Calculated properties

According to r2SCAN meta-GGA, Fe₄Co₈Ga₃Si (R3̄m, #166) has a bulk modulus of 213 GPa.
At the r2SCAN meta-GGA level, YGa2Al2 (I4/mmm) shows a bulk modulus of 84 GPa.
At the r2SCAN+D4 level, Si₃C₂S₂ (P4̄m2, #115) shows a bulk modulus of 63 GPa.
According to r2SCAN meta-GGA, CsRb₃Ir₄Ta₄O₂₄ (C2, #5) has a bulk modulus of 118 GPa.
According to r2SCAN meta-GGA, GeSi₂N₂ (Cmc2₁, #36) has a bulk modulus of 101 GPa.
At the r2SCAN meta-GGA level, ZnAl2SnSb4 (I-42m) shows a bulk modulus of 52 GPa.
According to r2SCAN meta-GGA, Cu₂ZnGeTe₄ (I4̄2m, #121) has a bulk modulus of 54 GPa.
According to r2SCAN meta-GGA, FeNiAl2 (Pmmm) has a bulk modulus of 143 GPa.